{"formula": "(111)-oriented Pt3Pd surface", "sg": "Pm-3m", "case": "9.1 Å thick film", "xc": "LDA (VWN)", "mean density of states in a window of roughly ±0.2 eV centred on EF [states/eV per atom]": 2.025}
{"formula": "(100)-oriented ordered Zr0.5Ti0.5Si surface", "sg": "Pmn21", "case": "7.5 Å thick film", "xc": "DFT-PBE", "mean density of states in a window of roughly ±0.2 eV centred on EF [states/eV per atom]": 0.598}
{"formula": "(010)-oriented Mo2NbTi surface", "sg": "Imm2", "case": "8.8 Å thick film", "xc": "DFT-PBEsol", "mean density of states in a window of roughly ±0.2 eV centred on EF [states/eV per atom]": 1.093}
{"formula": "(010)-oriented Ti2ZrN3 surface", "sg": "Immm", "case": "6.6 Å thick film", "xc": "DFT-r2SCAN", "mean density of states in a window of roughly ±0.2 eV centred on EF [states/eV per atom]": 0.411}
{"formula": "1T-TiTe2", "sg": "P-3m1", "case": "sheet, 3 layers", "xc": "vdW-DF-cx", "mean density of states in a window of roughly ±0.2 eV centred on EF [states/eV per atom]": 0.483}
{"formula": "(001)-oriented rocksalt ZrN surface", "case": "4.6 Å thick film", "xc": "DFT-PBEsol", "mean density of states in a window of roughly ±0.2 eV centred on EF [states/eV per atom]": 0.473}
{"formula": "(100)-oriented ordered CdS0.5Se0.5 surface", "sg": "P4/nmm", "case": "10.0 Å thick film", "xc": "DFT-PBEsol", "mean density of states in a window of roughly ±0.2 eV centred on EF [states/eV per atom]": 0.090}
{"formula": "fcc Cu", "xc": "AM05", "mean density of states in a window of roughly ±0.2 eV centred on EF [states/eV per atom]": 0.302, "mean carrier speed at the Fermi energy [10⁵ m/s]": 10.77}
{"formula": "TiNiCdTe4", "sg": "R3m", "xc": "PBE+D2", "mean density of states in a window of roughly ±0.2 eV centred on EF [states/eV per atom]": 0.766}
{"formula": "TiGeSi", "sg": "Fdd2", "xc": "vdW-DF-cx", "mean density of states in a window of roughly ±0.2 eV centred on EF [states/eV per atom]": 0.362}
{"formula": "(010)-oriented W3Ge2Si4 surface", "sg": "C2/m", "case": "4.6 Å thick film", "xc": "DFT-PBEsol", "mean density of states in a window of roughly ±0.2 eV centred on EF [states/eV per atom]": 0.523}
{"formula": "fcc Ag", "xc": "DFT-r2SCAN", "mean density of states in a window of roughly ±0.2 eV centred on EF [states/eV per atom]": 0.264, "mean carrier speed at the Fermi energy [10⁵ m/s]": 14.52}
{"formula": "Pt", "sg": "Fm-3m", "case": "(001) surface, 3.9 Å film", "xc": "DFT-PBEsol", "mean density of states in a window of roughly ±0.2 eV centred on EF [states/eV per atom]": 1.771}
{"formula": "Al4WTi", "sg": "Amm2", "xc": "r²SCAN+SOC", "mean density of states in a window of roughly ±0.2 eV centred on EF [states/eV per atom]": 0.571}
{"formula": "VTiP2S6", "sg": "C2", "case": "two-dimensional crystal, 2L", "xc": "PBE+D3(BJ)", "remark": "doubtful", "mean density of states in a window of roughly ±0.2 eV centred on EF [states/eV per atom]": 0.289, "degree of spin polarisation around EF [%]": -99.59, "highest spin moment of any atom [Bohr magnetons]": 1.901}
{"formula": "HfZrSnSe6", "sg": "Cm", "xc": "DFT (LDA)", "mean density of states in a window of roughly ±0.2 eV centred on EF [states/eV per atom]": 0.137}
{"formula": "(100)-oriented TiSi surface", "sg": "Cmmm", "case": "7.2 Å thick film", "xc": "DFT-PBEsol", "remark": "doubtful", "mean density of states in a window of roughly ±0.2 eV centred on EF [states/eV per atom]": 0.702}
{"formula": "Au", "sg": "Fm-3m", "xc": "DFT-PBEsol", "mean density of states in a window of roughly ±0.2 eV centred on EF [states/eV per atom]": 0.285, "mean carrier speed at the Fermi energy [10⁵ m/s]": 13.38}
{"formula": "(010)-oriented FeB-type LaSi surface", "sg": "Pnma", "case": "10.0 Å thick film", "xc": "DFT-PBE", "mean density of states in a window of roughly ±0.2 eV centred on EF [states/eV per atom]": 0.835}
{"formula": "(001)-oriented rocksalt HfN surface", "case": "6.8 Å thick film", "xc": "DFT-PBE", "mean density of states in a window of roughly ±0.2 eV centred on EF [states/eV per atom]": 0.329}
{"formula": "(100)-oriented ordered TiSe0.5S0.5 surface", "sg": "Imm2", "case": "9.9 Å thick film", "xc": "DFT-PBEsol", "mean density of states in a window of roughly ±0.2 eV centred on EF [states/eV per atom]": 0.833}
{"formula": "SnZrSe2S2", "sg": "P2/m", "case": "two-dimensional crystal, 3L", "xc": "DFT (LDA)", "mean density of states in a window of roughly ±0.2 eV centred on EF [states/eV per atom]": 0.206}
{"formula": "(010)-oriented Ta3B4 surface", "sg": "Immm", "case": "8.2 Å thick film", "xc": "DFT-PBE", "mean density of states in a window of roughly ±0.2 eV centred on EF [states/eV per atom]": 0.476}
{"formula": "NbHfN2", "sg": "P-6m2", "xc": "DFT-PBE", "mean density of states in a window of roughly ±0.2 eV centred on EF [states/eV per atom]": 0.349, "mean carrier speed at the Fermi energy [10⁵ m/s]": 4.536, "G_Hill [GPa]": 163.7, "Young's modulus (Voigt–Reuss–Hill average) [GPa]": 412.5, "second-order elastic constant C11 [GPa]": 530.9, "second-order elastic constant C12 [GPa]": 177.4}